- bare Ru(0001), reaction Ru(PhEt)(Et-chd) → Ru(PhEt)* + Et-chd* (Ru(PhEt)(Et-chd) = (1-ethyl-1,4-cyclohexadiene)(ethylbenzene)ruthenium) at a full inhibitor layer of butanal (bound by butanal → C4H7O* + ½ H2; 3.8 per nm²), less one molecule per cell,, 1.57 nm² cell: rev-vdW-DF2//r2SCAN+rVV10 (remark: not checked against measurements; from a constrained structure, not a true saddle; the inhibitors move aside, over an unknown barrier) TS energy relative to separated reactants 1.25 eV, Ea from the adsorbed state 2.02 eV, inhibitor-induced shift in transition-state energy (inhibited minus uninhibited surface, each at its best site) 2.91 eV
- hydroxylated α-cristobalite SiO2(101) (single silanols, 4.9 OH/nm²), band of the O-H stretch of weakly hydrogen-bonded OH bonded to Si (2 modes per cell) at the reacting site before the step O-H* + HfCl4 → O-HfCl3* + HCl, cell area 1.6 nm²: DFT (PBEsol) (remark: such values missed their lab check in r2SCAN+rVV10) intensity-weighted mean harmonic frequency 3491 1/cm